Computed values

## wurtzite GaN (P63mc), interstitial Au, charge 0, spin 1/2, about C1 symmetry, nucleus: Ga with 4 N at 1.93 to 1.96 Å, 3.46 Å from the atom with the most spin
r2SCAN on HSE06 geometries results
remark: the isotropic part lacks core polarization; in a test radical the isotropic part was over 25% off the all-electron value
gallium-69 contact hyperfine constant: 105 MHz
Ga-69 dipolar hyperfine constant A_dip (A∥ = A_iso + 2A_dip): 4.46 MHz